First-principles data

Within PBE, a neutral vacancy on the Ti sublattice (V_{Ti}) in TiWAl4 (space group Amm2, No. 38) (periodic cell with 36 atoms) is found to have an avg. 1NN radial relaxation around the defect (+ outward, − inward) of -0.039 angstrom and a max. displacement of host atoms of 0.129 angstrom.